First-principles data

BaSb2Te4, atomically thin sheet by LDA → average electron effective mass 0.11 m_0
ordered WSe1.5Te0.5, atomically thin sheet, strained +3.2% along both in-plane axes by r²SCAN+SOC → average electron effective mass 0.37 m_0
monoclinic Ga3N4Sb (space group Cm, monoclinic), with the lattice vectors of Ga3AlN4 by GGA-PBEsol → average electron effective mass 0.44 m_0
monoclinic AsCaO6V (space group Cm, monoclinic) by GGA-PBEsol (remark: doubtful) → average electron effective mass 4.41 m_0
monoclinic ordered Si2.5Ge0.5N4 (space group Cc, monoclinic), uniaxial strain ε = -1.6% along [100] by revPBE+D3(BJ) → average electron effective mass 0.59 m_0
rhombohedral lithium hexafluorophosphate (space group R-3, rhombohedral), biaxially strained by +3% in the (0001) plane by GGA-PBE → average electron effective mass 0.83 m_0
Pb2TiHfO6 (space group P4/mmm) by GGA-PBEsol → average electron effective mass 0.26 m_0
tetragonal MgO4Pb3 (space group I4mm, tetragonal), biaxially strained by +0.75% in the (001) plane by rev-vdW-DF2 → average electron effective mass 0.48 m_0
monoclinic AlGa5P6 (space group Cm, monoclinic), biaxially strained by +4.5% in the (001) plane by GGA-PBEsol → average electron effective mass 0.31 m_0
tetragonal ordered KCl0.5Br0.5 (space group P4/mmm, tetragonal), 3 GPa by SCAN → average electron effective mass 0.40 m_0
orthorhombic O6Si2Zr (space group C222, orthorhombic) by LDA → average electron effective mass 0.61 m_0
orthorhombic BaO6SrTiZr (space group Pmmm, orthorhombic), 2 GPa by GGA-PBE → average electron effective mass 0.62 m_0